Simulation summary

Task: estimate the DFT (PBEsol) result for tetragonal Ti4Nb3 (101) [I4/mmm] (thickness t = 9.7 Å).
Answer: surface energy γ 2.17 J/m2

Q: What does HSE06 hybrid DFT give for double perovskite Cs2AgAuCl6 [I4/mmm]?
A: The computed minimum direct band gap is 1.854 eV.